First-principles data

zinc-blende GaN (F-43m), (110) surface, 9.7 Å thick film; PW91; electron affinity χ: 4.33 eV; vs measured: GaN (P63mc): electron affinity 4.1 eV (n-type)